Computed values

| Crystal | Space group | System | Functional | Computed minimum direct energy gap [eV] |
|---|---|---|---|---|
| HfZr3O8 | C2/m | - | LDA | 3.649 |
| LiBiO2 | No. 166 | - | PBE0@PBE | 3.129 |
| InGa3Al2As6 | No. 156 | biaxial ε∥ = -0.5%, (11-20) plane | r²SCAN+rVV10 | 0.705 |
| ZrSe2 (zirconium diselenide) | - | freestanding sheet, uniaxially strained in-plane by +3%, normal to a shortest lattice vector | GFN1-xTB (tight binding) | 0.616 |